Calculated properties

formula	space group	case	functional	longest Ge–neighbour distance in the first coordination sphere [angstrom]	relative volume change [%]
La₂ZrScGe₂	Immm, #71	at 2 gigapascals	DFT-r2SCAN	3.282	-2.902